DFT results

Measurements on SiO2 (P41212) find a refractive index of 1.487 (low-cristobalite, at 589 nm, 298 K, synthetic, mean index, white light, immersion). When low cristobalite (SiO₂) is calculated with r²SCAN, the onset of strong absorption (10 per μm) is 8.461 eV, the reflectance at 589 nm is 3.804 %, the refractive index at 589 nm is 1.485, the extinction coefficient at 589 nm is 0.000, the refractive index at 193 nm is 1.603 and the extinction coefficient at 193 nm is 0.000. We ran r²SCAN on O5 Ta1 V1 (P4/n) and found that its onset of strong absorption (10 per μm) is 3.379 eV, its reflectance at 589 nm is 18.61 %, its refractive index at 589 nm is 2.518, its extinction coefficient at 589 nm is 0.000, its refractive index at 193 nm is 1.913 and its extinction coefficient at 193 nm is 1.340.